DFT results

Compound  Space group  System  Method  Density of states within about 0.2 eV of the Fermi level [states/eV per atom]  Spin polarisation near the Fermi level [%]  Largest spin moment on one atom [μB]
Ni5Ag4  I4/mmm, #139  at the lattice parameters of Pd5Ag4  r²SCAN  0.837  -58.96  0.759